At the r2SCAN shifted to the HSE06 gap level, As1 Dy1 Te1 in Pnma shows a static refractive index n(0) of 4.15, a clamped-ion dielectric permittivity ε(∞) of 17.2, a refractive index n (λ = 589 nm) of 4.40, an optical birefringence (λ → ∞) of 0.584, a Δn at 589 nm of 1.135 and a direct absorption edge (α = 1 μm⁻¹) of 0.60 eV.
According to r2SCAN+rVV10 shifted to the HSE06 gap, Ba3 Br2 O2 in C2/m has a static refractive index n(0) of 1.82, a clamped-ion dielectric permittivity ε(∞) of 3.32, a refractive index n (λ = 589 nm) of 1.86, an optical birefringence (λ → ∞) of 0.038, a Δn at 589 nm of 0.041 and an Abbe number V_d of 33.
At the r2SCAN+rVV10 shifted to the HSE06 gap level, C6H7ClINO4 in P-1 shows a static refractive index n(0) of 1.78, a clamped-ion dielectric permittivity ε(∞) of 3.18, a refractive index n (λ = 589 nm) of 1.82, an optical birefringence (λ → ∞) of 0.317, a Δn at 589 nm of 0.355 and an Abbe number V_d of 27.
According to r2SCAN+U shifted to the HSE06 gap, Bi1 F6 Mn1 Na1 in P-31c has a static refractive index n(0) of 1.59, a clamped-ion dielectric permittivity ε(∞) of 2.54, a refractive index n (λ = 589 nm) of 1.62, an optical birefringence (λ → ∞) of 0.002, a Δn at 589 nm of 0.001 and an Abbe number V_d of 37.
According to r2SCAN+rVV10 shifted to the HSE06 gap, Bi1 Cr1 S3 in P2_1/m has a static refractive index n(0) of 3.26, a clamped-ion dielectric permittivity ε(∞) of 10.6, a refractive index n (λ = 589 nm) of 3.62, an optical birefringence (λ → ∞) of 0.432, a Δn at 589 nm of 0.147 and a direct absorption edge (α = 1 μm⁻¹) of 1.21 eV.
At the r2SCAN shifted to the HSE06 gap level, Ag2 P1 Se3 in P2_12_12_1 shows a static refractive index n(0) of 2.85, a clamped-ion dielectric permittivity ε(∞) of 8.15, a refractive index n (λ = 589 nm) of 3.36, an optical birefringence (λ → ∞) of 0.181, a Δn at 589 nm of 0.263 and a direct absorption edge (α = 1 μm⁻¹) of 2.08 eV.
At the r2SCAN+rVV10 shifted to the HSE06 gap level, C11H11NO5 in P-1 shows a static refractive index n(0) of 1.77, a clamped-ion dielectric permittivity ε(∞) of 3.14, a refractive index n (λ = 589 nm) of 1.83, an optical birefringence (λ → ∞) of 0.311, a Δn at 589 nm of 0.376 and an Abbe number V_d of 17.
According to r2SCAN+rVV10 shifted to the HSE06 gap, C9H6CrO3 in P2_1/m has a static refractive index n(0) of 1.92, a clamped-ion dielectric permittivity ε(∞) of 3.70, a refractive index n (λ = 589 nm) of 2.00, an optical birefringence (λ → ∞) of 0.103, a Δn at 589 nm of 0.148 and an Abbe number V_d of 17.